Simulation summary

Calculations on alpha-WB [I4_1/amd, #141] (uniaxial [110] strain of -2%) with DFT (r2SCAN) yield an average Poisson strain of 0.476 %.

Calculations on trigonal Cd3S2Se [P3m1, #156] (uniaxial [0001] strain of -1%) with DFT (PBEsol) yield an average Poisson strain of 0.314 %.

Calculations on Ga3PAs2 [P3m1] (-2% uniaxial strain along [1-100]) with DFT (PBEsol) yield an average Poisson strain of 0.457 %.

Calculations on rhombohedral Zn3InGaO6 [R3m, #160] (uniaxial [0001] strain of +3%) with DFT (PBE) yield an average Poisson strain of -0.844 %.

Calculations on tetragonal Ba2ZrTiO6 [P4/mmm, #123] (uniaxial [001] strain of -2%) with DFT (r2SCAN) yield an average Poisson strain of 0.481 %.

Calculations on tetragonal Cu3Au5 [I4/mmm, #139] (uniaxial [110] strain of -0.8%) with DFT (PBEsol) yield an average Poisson strain of 0.349 %.

With DFT (r2SCAN), we obtain for V5B2Si [I4/mcm] (-1% uniaxial strain along [001]) an average Poisson strain of 0.202 %.

Calculations on rhombohedral InSe (uniaxial [11-20] strain of +1.5%) with PBE+D3(BJ) yield an average Poisson strain of -0.429 %.

With PBE+D3(BJ), we obtain for trigonal Sn4GeSe10 [P-3m1, #164] (uniaxial [1-100] strain of +1.2%) an average Poisson strain of -0.406 %.

Calculations on Hf3Mo2CrN6 [P3m1] (-2% uniaxial strain along [11-20]) with DFT (PBEsol) (remark: not the ground state) yield an average Poisson strain of 0.424 %.

Calculations on trigonal Sn7Ge3Si2 [P3m1, #156] (uniaxial [1-100] strain of -2.4%) with DFT (PBE) yield an average Poisson strain of 0.744 %.

With DFT (PBE), we obtain for trigonal Mo3Nb3Al2C4 [P-3m1, #164] (uniaxial [11-20] strain of -1%) an average Poisson strain of 0.267 %.

With DFT (PBE), we obtain for ScInN2 [R-3m] (+1.5% uniaxial strain along [1-100]) an average Poisson strain of -0.335 %.

With DFT (r2SCAN), we obtain for rhombohedral SnBiSbSe4 [R3m, #160] (uniaxial [0001] strain of +2%) an average Poisson strain of -0.640 %.

Calculations on tetragonal LaYAl2O6 [I-42m, #121] (uniaxial [110] strain of -1.2%) with DFT (PBEsol) yield an average Poisson strain of 0.325 %.

With DFT (PBEsol), we obtain for anatase-type SnO2 (uniaxial [110] strain of -1%) an average Poisson strain of 0.401 %.